First-principles data

1. β-GaS, tantalum substitutional on gallium, 1 in 16: PBEsol+SOC (remark: doubtful) net spin magnetic moment per cell 0.126 μB, largest local magnetic moment (spin contribution) 0.075 μB, max. abs. orbital moment on a single atom 0.015 μB
2. InTa3 [P4/mmm, No. 123], (110) surface, 9.6 Å film: PET-OMat-S (machine-learned potential) surface energy per unit area 1.78 J m⁻²
3. YScTe3 [P21/m], (010) surface, 4.2 Å film: r2SCAN+rVV10+SOC (remark: doubtful: it includes the strain energy of another functional's geometry) surface energy per unit area 0.52 J m⁻²
4. Zn4Cd3MgO8 [Pm, No. 6], nitrogen substitutional on oxygen (site 8 of 8), 1 in 16: TASK net spin magnetic moment per cell 1 μB, largest local magnetic moment (spin contribution) 0.578 μB